With r²SCAN, we obtain for the neutral krypton interstitial in ordered In0.5Ga0.5N (I-42d) (periodic cell with 32 atoms) a maximum host-atom displacement Δr_max of 1.467 angstrom.
With GGA-PBEsol, we obtain for the neutral oxygen vacancy (next to 1 Ge) in ordered ZrGe0.5Si0.5O4 (I-4) (periodic cell with 24 atoms) a maximum host-atom displacement Δr_max of 0.344 angstrom.
With GGA-PBEsol, we obtain for neutral interstitial oxygen in molybdic oxide (Pnna) (periodic cell with 32 atoms) a maximum host-atom displacement Δr_max of 0.658 angstrom.
Calculations on the neutral lithium interstitial in Na3OCl (Pm-3m) (periodic cell with 35 atoms) with LDA yield a maximum host-atom displacement Δr_max of 0.570 angstrom.